ScCrB4 in Pbam by r2SCAN → maximum local magnetic moment 1.43 μB, μ_0M 0.00 T, magnitude of the spin polarisation P at the Fermi energy 0.0 %, energy advantage of parallel spin alignment over the best alternative arrangement -167 meV per magnetic atom
NiPtO3 in Cmmm by r2SCAN+U → maximum local magnetic moment 1.72 μB, μ_0M 0.00 T, energy advantage of parallel spin alignment over the best alternative arrangement -6 meV per magnetic atom
ReNF3 in I-4 by r2SCAN+rVV10 → maximum local magnetic moment 0.41 μB, μ_0M 0.00 T, energy advantage of parallel spin alignment over the best alternative arrangement -2 meV per magnetic atom
Na2NiFeO4 in C2/m by r2SCAN+U (remark: the magnetic order is undecided) → maximum local magnetic moment 4.01 μB, μ_0M 0.86 T, energy advantage of parallel spin alignment over the best alternative arrangement 0.0 meV per magnetic atom
CoAlBO4 in I-4 by r2SCAN+U → maximum local magnetic moment 2.55 μB, μ_0M 0.00 T, energy advantage of parallel spin alignment over the best alternative arrangement -2 meV per magnetic atom
Ni2MnSe3 in P63/mcm by r2SCAN+rVV10 → maximum local magnetic moment 4.15 μB, μ_0M 0.00 T, energy advantage of parallel spin alignment over the best alternative arrangement -87 meV per magnetic atom
ThMnCoP2 in I4/mmm by r2SCAN → maximum local magnetic moment 3.66 μB, μ_0M 0.00 T, magnitude of the spin polarisation P at the Fermi energy 0.0 %, energy advantage of parallel spin alignment over the best alternative arrangement -77 meV per magnetic atom
CoCl2 in Pbcn by PBE → maximum local magnetic moment 2.41 μB, μ_0M 0.00 T, energy advantage of parallel spin alignment over the best alternative arrangement -61 meV per magnetic atom; vs experimental value: CoCl2 (rhombohedral, R-3m): ordered moment = 3.1 μB (for Co, neutron diffraction)
Sc7Cl10 in Cm by r2SCAN → maximum local magnetic moment 0.23 μB, μ_0M 0.01 T, magnitude of the spin polarisation P at the Fermi energy 28 %, energy advantage of parallel spin alignment over the best alternative arrangement 2 meV per magnetic atom
NaNi2P2 in P4/mmm by r2SCAN+rVV10 → maximum local magnetic moment 0.22 μB, μ_0M 0.08 T, magnitude of the spin polarisation P at the Fermi energy 24 %, energy advantage of parallel spin alignment over the best alternative arrangement 7 meV per magnetic atom
La2CuTiO6 in P4/mmm by r2SCAN+U → maximum local magnetic moment 0.48 μB, μ_0M 0.00 T, energy advantage of parallel spin alignment over the best alternative arrangement -77 meV per magnetic atom
Ca3MnN3 in P63/m by r2SCAN → maximum local magnetic moment 1.56 μB, μ_0M 0.00 T, energy advantage of parallel spin alignment over the best alternative arrangement -14 meV per magnetic atom